Q: What does r2SCAN on HSE06 geometries give for Sn on Al's site in wurtzite AlN (P63mc) (charge 0, spin 1/2, about Cs symmetry, nucleus: N with 3 Al at 1.89 to 1.91 Å and 1 Sn at 2.10 Å, 2.1 Å from the atom with the most spin) (remark: this charge is never the stable one)?
A: The quadrupole coupling eQVzz/h of ¹⁴N is 1.47 MHz and the net spin on the atom (in its Voronoi cell) is 0.012 electrons.

Task: estimate the r2SCAN on HSE06 geometries result for a pair made of Al replacing B and a vacant N site in h-BN (at the measured lattice, charge 0, spin 1/2, about C2 symmetry, nucleus: N with 3 B at 1.45 Å, 3.13 Å from the atom with the most spin, mean of 2 alike).
Answer: quadrupole coupling eQVzz/h of ¹⁴N -0.02 MHz and net spin on the atom (in its Voronoi cell) 0.011 electrons

Q: What does r2SCAN on HSE06 geometries give for Cd on Ga's site next to Mg on Ga's site in wurtzite GaN (P63mc) (charge -1, spin 1/2, about Cs symmetry, nucleus: N with 3 Ga at 1.90 to 1.93 Å and 1 Cd at 2.15 Å, 3.49 Å from the atom with the most spin, mean of 2 alike)?
A: The quadrupole coupling eQVzz/h of ¹⁴N is -0.64 MHz and the net spin on the atom (in its Voronoi cell) is 0.068 electrons.